Ba3Ti2MnO9 (P63/mmc): calculated and measured properties

Lattice constant c
- calculated, PBE+U: 13.95 Å
- measured: 14.1 Å (hexagonal BaTiO3 type)

Lattice constant a
- calculated, PBE+U: 5.734 Å
- measured: 5.74 Å (hexagonal BaTiO3 type)